Computed values

MoZn3 [#221], neutral V_Zn, Zn-rich environment, 32 atoms per supercell by PET-OMAD-S (machine-learned potential) => defect formation energy 1.9 eV
CoOsF6 [R-3], Au substituting for Co, 1 in 4 by r²SCAN+rVV10 (remark: doubtful: the run may have ended in a false, metastable or unconverged electronic or spin state) => calculated widest gap near the Fermi level 0.270 eV, calculated gap between filled and empty levels 0.000 eV
V4Ru4Ir5 [I4/m], (101) surface, 10.5 Å film by HSE12s => calculated band gap 0.0 eV
GeSiS3 [#14], nanosheet, 1L by HISS => calculated band gap 3.7 eV
K3CrO8 [#121], neutral O_i, periodic cell with 24 atoms by PBEsol => net spin moment of the cell 2 μB, largest spin moment on one atom 0.979 μB
A15 V3Sn, Pd_Sn, 1-in-8 replacement by OFR2 (remark: doubtful: it includes the strain energy of another functional's geometry) => substitution energy 0.1 eV
NaTaOCl4 [C2/m], sheet, 1 layer by r²SCAN+D3(BJ) => cleavage energy 0.2 J/m2
Hf3ZrSe6Te2 [Cm] by HISS+SOC => calculated band gap 0.5 eV
Pb4CdS5 [#71], (0 1 0) surface, thickness t = 11.7 Å by MACE-MPA-0 (machine-learned potential) => surface energy 0.1 J/m2
triclinic CaGe2O5 by HSE06 => calculated widest gap near the Fermi level 4.626 eV, calculated gap between filled and empty levels 4.626 eV
WMo2SnS8 [#187] by rVV10 => density of states within about 0.4 eV of the Fermi level 0.084 states/eV per atom
Ni6In2C [#225] by LDA => density of states within about 0.4 eV of the Fermi level 0.530 states/eV per atom
MgY2Ni [#123] by r2SCAN => lattice constant a 3.452 Å, lattice constant c 7.891 Å
MgAg2GeO4 [#82], (1 0 0) surface, thickness t = 5.0 Å by LDA => ionization energy 5.8 eV
CoPt, (10-10) surface slab, thickness ≈ 9 Å, Ni substituted for the outermost Pt by PBEsol => net moment 1.1 μB/atom
Ba2HgPSb [#2], neutral V_P, 30 atoms per supercell, pure elements as reference by HSE06 (remark: doubtful: it includes the strain energy of another functional's geometry) => defect formation energy 1.8 eV
Co2Al [#65], (1 0 0) surface, thickness t = 8.0 Å by r2SCAN => net moment 0.9 μB/atom
CoFe2Se4 [#12], (0 1 0) surface, thickness t = 8.7 Å by BEEF-vdW => calculated band gap 0.0 eV
Ca4AuBi3 [P4/mmm], Ag substituting for Au, 1 in 4 by optB88-vdW (remark: doubtful: it includes the strain energy of another functional's geometry) => substitution energy 0.9 eV
Mn2FeAl3 [#123], (1 1 0) surface, thickness t = 6.0 Å by PBEsol => surface energy 2.3 J/m2
Mg4HfAg5 [#123], (1 1 0) surface, thickness t = 9.0 Å by SevenNet-l3i5 (machine-learned potential) => surface energy 0.8 J/m2
NbSe2I2 [#12], nanosheet, 1L by TASK => ionization energy 5.4 eV
Pd5Te [#12] by PBEsol (remark: without LO-TO splitting) => top optical phonon 213 cm-1
RbNaMg2P2 [#99], As_P (site 2 of 2), 6.25% As doping by HSE06 => calculated widest gap near the Fermi level 1.874 eV, calculated gap between filled and empty levels 1.874 eV